crystal & space group & functional & result \\
\hline
Al$_{4}$GaZn$_{3}$La$_{2}$ & P-4m2, #115 & r2SCAN & elastic constant (C11) 137 GPa; elastic constant (C12) 31.5 GPa; elastic constant (C13) 61.2 GPa; elastic constant (C33) 120 GPa; elastic constant (C44) 52.5 GPa; elastic constant (C66) 54.1 GPa \\
Mo$_{2}$La$_{2}$O$_{7}$ & I4$_{1}$/a, #88 & r2SCAN+U & magnetic moment 0.36 μB/atom \\